DFT results

## Th2O(PO4)2 (#12)
r2SCAN results
volume: 16.5 Å³/atom

## Li-Ti-Pd-Ga compound LiTiPdGa (#216), temperature: 300, doping: 20
scattering in proportion to the density of states in r2SCAN with spin-orbit coupling results
Seebeck coefficient with 10²⁰ electrons per cm³ at 300 K, with scattering in proportion to the density of states: -260 μV/K
Seebeck coefficient with 10²⁰ holes per cm³ at 300 K, with scattering in proportion to the density of states: 257 μV/K

## Hg3Mn2Te2Cl6 (#164)
r2SCAN+rVV10 results
volume: 28.3 Å³/atom

## barium silver zinc phosphide Ba3AgZnP3 (#11)
r2SCAN+rVV10 results
volume: 27.9 Å³/atom

## La2CCl2 (#166)
r2SCAN+rVV10 results
calculated band gap: 0.69 eV

## SrPb2TeO6 (R-3), gap: HSE06, wavelength: 589, thickness: 500
an independent-particle absorption spectrum (r2SCAN, shifted to HSE06's gap) results
calculated height of the onset of absorption above the band gap: 0.05 eV
spread of the onset of absorption between polarisations: 0.00 eV
absorption coefficient at 589 nm: 0.00 per μm
limiting solar efficiency of a film 500 nm thick: 0.0 %
refractive index at 589 nm: 2.19
birefringence at 589 nm: 0.043

## Li-Ca-Mg-Bi compound Li2CaMgBi2 (#115)
r2SCAN results
density: 4.79 g/cm³
energy above competing phases: 80 meV/atom
cohesive energy: 2.59 eV/atom

## Nb-Al compound Nb2Al (#139), nonmagnetic calculation
r2SCAN results
density: 6.76 g/cm³
cohesive energy: 5.68 eV/atom
states at Fermi level: 1.12 per eV per atom
experimental value: Nb2Al (P42/mnm): density 6.87 g/cm³